Computed values

## Fe2SiGe (space group P4/mmm)
WC results
remark: doubtful: it includes the strain energy of another functional's geometry
energy of mixing from FeSi and FeGe in the Pm-3m structure: 38.52 meV/atom